Ge dangling bond with mixed back-bonding (two Si, one Ge) near SiO2-covered relaxed Si0.5Ge0.5(001), 0.5 Å into the Si0.5Ge0.5 from interface 2, total charge +1, reaction: Ge-H → bare Ge + H in a nearby bond; r2SCAN (remark: one path at one site in one model; the products have a lower arrangement; the same calculation in HSE06 missed its lab check); energy of the final state relative to the neutral passivated site alone and a hole at the valence-band edge of Si0.5Ge0.5 2.06 eV